Calculated properties

| compound | space group | case | experimental value | theory | remark | magnetic moment per atom [μB per atom] |
|---|---|---|---|---|---|---|
| VSe$_2$ (vanadium diselenide) | P6$_3$mc, no. 186 | - | - | rev-vdW-DF2+SOC | - | 0.28 |
| CoV$_4$Se$_8$ | C2/m, no. 12 | - | - | PBEsol | - | 0.09 |
| FeTaTe3 | P21/m | spins ferromagnetic | - | LDA | - | 0.35 |
| Ruddlesden–Popper Co$_2$La$_3$O$_7$ | - | - | - | r²SCAN-L | doubtful | 0.09 |
| NiCo$_3$Rh | Imm2, no. 44 | - | - | HSE06 | - | 0.00 |
| FeNa$_2$GeS$_4$ | C2, no. 5 | 120° spiral spin structure | - | LDA+U | - | 0.00 |
| Mg$_5$Eu | P6/mmm, no. 191 | - | - | LDA+U+SOC | - | 1.20 |
| Au$_3$Cr | P6$_3$/mmc, no. 194 | +−+− spin arrangement | - | r2SCAN | - | 0.00 |
| Al$_2$RuCo$_3$ | Cm, no. 8 | - | - | HISS | doubtful: the cell isn't fully relaxed | 1.16 |
| CoLu | R$\bar{3}$m, no. 166 | - | - | MS-PBEl | - | 0.52 |
| VSr$_2$GeO$_6$ | Fm$\bar{3}$m, no. 225 | - | - | PBEsol | - | 0.10 |
| beta-oxygen | R$\bar{3}$m, no. 166 | -2% (0001) biaxial strain | - | HSE06+D3 | - | 1.00 |
| CuV$_2$O$_6$ (copper metavanadate) | P$\bar{1}$, no. 2 | -2.4% (001) biaxial strain | - | N12-SX | - | 0.11 |
| Cu$_2$Co$_5$V | I4/mmm, no. 139 | - | - | rMS-RPBEl | doubtful | 0.77 |
| Al$_4$Pd$_2$Mn | R$\bar{3}$m, no. 166 | - | - | r2SCAN | - | 0.50 |
| D019 Fe$_3$Ge | - | - | saturation moment per atom 1.65 μB (Ni3Sn type (D019), extrapolated to 0 K) | TASK | - | 2.01 |
| NiCoCaGe$_2$ | I$\bar{4}$m2, no. 119 | - | - | optPBE-vdW | - | 0.17 |
| Ru$_2$LaBaO$_6$ | P4/mmm, no. 123 | - | - | PBEsol+SOC | - | 0.24 |
| Ni$_7$FeB$_4$ | Cmm2, no. 35 | +4.5% shear, axes [001] and [010] | - | PBEsol | - | 0.15 |
| CoTaTiSi$_2$ | I$\bar{4}$m2, no. 119 | - | - | PBEsol | - | 0.34 |
| Rh$_2$CoFe$_5$ | I4/mmm, no. 139 | (001)-plane biaxial strain: -2.25%, cell clamped out of plane | - | LDA | - | 2.06 |
| MoTi$_2$Te$_6$ | C2/m, no. 12 | - | - | r²SCAN+rVV10 | - | 0.20 |
| Ti$_5$Co$_6$Nb | Cmmm, no. 65 | - | - | r2SCAN | - | 0.54 |
| TaNiF$_6$ | C2/m, no. 12 | - | - | LDA | - | 0.12 |
| GaRh$_2$Mn | I4/mmm, no. 139 | constrained to the VRh$_2$Ga lattice | - | PBEsol | - | 0.78 |
| ScFe6Ge4 | R-3m | spins parallel | - | SOGGA | - | 0.91 |
| VHgF$_6$ | R$\bar{3}$, no. 148 | - | - | r2SCAN | - | 0.12 |
| MnFe8Pt3 | P2/m | - | - | OFR2 | not the ground state | 2.16 |
| FeBe$_5$ | F$\bar{4}$3m, no. 216 | +3% [001] uniaxial strain | - | WC | - | 0.23 |
| AlNiLa$_2$O$_6$ | R$\bar{3}$, no. 148 | alternating spin-up and spin-down (10$\bar{1}$0) planes | - | HISS | - | 0.00 |
| Au$_5$Cr$_3$ | Cmmm, no. 65 | -1.5% (001) biaxial strain | - | PBEsol | not the ground state | 1.50 |
| hexagonal terbium(III) oxide | - | +1% (0001) biaxial strain | - | PBEsol+SOC | - | 2.37 |